crystal; space group; method; remark; result
Li3Ti2SbO6; C2/m; MACE-MPA-0 (machine-learned potential); doubtful: it relaxed to a cell whose proportions differ from the given one's by over 8%; "shear modulus (Hill average) 37.99 GPa; Young's modulus (Hill average) 102.8 GPa; Poisson's ratio (Hill average) 0.353; longitudinal speed of sound in a polycrystal 6.106 km/s; transverse speed of sound in a polycrystal 2.910 km/s; elastic Debye temperature 447.7 K"
PtPd4CoSi3; Pm; DFT-PBEsol; -; volume 13.6 Å³ per atom
PbSi7; Amm2, No. 38; DFT-r2SCAN; -; "density 3.788 g/cm³; mean distance to the nearest neighbour 2.387 Å; lattice constant a 3.957 Å; lattice constant b 7.944 Å; lattice constant c 11.26 Å; mean distance from the Pb site to its 4 nearest neighbours 2.565 Å"
KBiZr2O6; P4/mmm, No. 123; MACE-MPA-0+D3(BJ) (machine-learned potential); -; formation energy -2.69 eV per atom